Q: What does LDA give for Sn2Si5C (P-42m, #111) (remark: doubtful: it includes the strain energy of another functional's geometry)?
A: The ΔH_mix relative to Sn3Si5 (P-43m) and Si5C3 (P-43m) is 224.5 meV atom⁻¹.